First-principles data

crystal & theory & specific interface energy γ$_{i}$ [J m-2] \\
\hline
NiZn contact to Si(111) & DFT (r2SCAN) & 0.09 \\
Rh$_{2}$P contact to GaAs(100) & DFT (r2SCAN) & 1.06 \\
Ni$_{3}$B contact to O-terminated diamond(111) & DFT (r2SCAN) & -2.88 \\
Ti$_{2}$Pd contact to Si(100) & DFT (r2SCAN) & 0.04 \\
PdSn$_{4}$ contact to GaAs(100) & DFT (r2SCAN) & 0.66 \\
MgAu contact to Si(100) & DFT (r2SCAN) & 0.89 \\
Zn on Ge(111) & DFT (r2SCAN) & 0.58 \\
TiPt8 on ZnTe(001) & DFT (r2SCAN) & 0.80 \\